DFT results

AsLi2PZn2 (R3m) (+2.4% biaxial strain in the (0001) plane) was studied in PBE, where its strain along the (0001) plane normal equals -0.983 %.
NiO3Zn2 (P-3m1) (-1% biaxial strain in the (0001) plane) was studied in PBE, where its strain along the (0001) plane normal equals 0.936 %.